TaS5 (P2_1/m), holes; HSE06 + spin-orbit coupling; thermoelectric power at room temperature and a carrier density of 1e+18 cm⁻³ -7 uV/K; thermoelectric power at room temperature and a carrier density of 1e+19 cm⁻³ -7 uV/K; thermoelectric power at room temperature and a carrier density of 1e+20 cm⁻³ -7 uV/K; thermoelectric power at room temperature and a carrier density of 1e+21 cm⁻³ -9 uV/K
Ag2HgSnTe2S2 (C2), holes; r2SCAN + spin-orbit coupling (remark: The undoped crystal's own electrons and holes change the coefficient by 10 μV/K or more up to 10¹⁸ per cm³ at 300 K, up to 10¹⁹ at 600 K and up to 10²⁰ at 900 K, and the second set's often at heavier doping and lower temperature too. Those values, of which some even have their sign reversed, hang on the gap, and on giving electrons and holes the same relaxation time. r2SCAN usually makes a gap too narrow. HSE06 gives these bands a gap of 0.58 eV); thermoelectric power at room temperature and a carrier density of 1e+18 cm⁻³ 373 uV/K; thermoelectric power at room temperature and a carrier density of 1e+19 cm⁻³ 255 uV/K; thermoelectric power at room temperature and a carrier density of 1e+20 cm⁻³ 148 uV/K; thermoelectric power at room temperature and a carrier density of 1e+21 cm⁻³ 70 uV/K
PbFCl-type SrBrF, holes; HSE06 + spin-orbit coupling; thermoelectric power at room temperature and a carrier density of 1e+18 cm⁻³ 613 uV/K; thermoelectric power at room temperature and a carrier density of 1e+19 cm⁻³ 415 uV/K; thermoelectric power at room temperature and a carrier density of 1e+20 cm⁻³ 226 uV/K; thermoelectric power at room temperature and a carrier density of 1e+21 cm⁻³ 94 uV/K
ZnVAsO6 (P-31c), holes; HSE06 + spin-orbit coupling; thermoelectric power at room temperature and a carrier density of 1e+18 cm⁻³ 730 uV/K; thermoelectric power at room temperature and a carrier density of 1e+19 cm⁻³ 532 uV/K; thermoelectric power at room temperature and a carrier density of 1e+20 cm⁻³ 333 uV/K; thermoelectric power at room temperature and a carrier density of 1e+21 cm⁻³ 138 uV/K